Simulation summary

## wurtzite GaN (P63mc), +1% uniaxial strain along [0001]
PET-OMAD-S (machine-learned potential) results
E_strain: 1.199 meV atom⁻¹
σ (uniaxial, tension positive): 3.319 GPa

## VNbO5 (Pm, #6)
GGA-PBEsol results
lattice parameter a: 3.778 Å
b: 3.614 Å
length of lattice vector c: 6.429 Å
crystallographic density Dx: 4.327 g/cm^3
⟨dNN⟩: 1.807 Å
conventional unit-cell parameter β: 101.9 degrees

## Ru2PS (Pmm2)
SevenNet-0 (machine-learned potential) results
remark: doubtful: it relaxed to a cell whose proportions differ from the given one's by over 8%
cell volume per atom: 14.6 A^3/atom

## Ba2LaNbO6 (C2/m)
GGA-PBEsol results
me*: 0.79 m_0

## Nb2Mo4Co7 (R3m, #160)
PW91 results
remark: doubtful: it includes the strain energy of another functional's geometry
heat of formation: -0.06 eV atom⁻¹

## Au4Ag5Sn3 (P3m1, #156)
GGA-PBEsol results
crystallographic density Dx: 12.57 g/cm^3
⟨dNN⟩: 2.853 Å
lattice parameter a: 4.713 Å
length of lattice vector c: 11.55 Å
mean Ag-site bond distance (CN = 14): 3.076 Å

## SbAlPAs (R3m, #160)
LDA results
lowest zone-centre optic mode frequency (negative when imaginary): 42.37 cm^-1

## Nb2MoWFe8 (P3m1, #156)
PET-OMat-S (machine-learned potential) results
cell volume per atom: 12.5 A^3/atom